Crystal; Symmetry; System; Method; Calculated band gap [eV]
Sc5Bi; Cmmm; (100) surface, 6.7 Å film; DFT-PBEsol; 0.00
GaAl3P2As2; P3m1; (11-20) surface, 3.9 Å film; DFT (r2SCAN); 2.36
BeBr₃Tl; #12; (001) face, 21.7 Å thick film; hybrid DFT (HSE06); 4.64
GeSe₆Sn₅; #12; (010) face, 6.2 Å thick film; hybrid DFT (HSE06); 0.00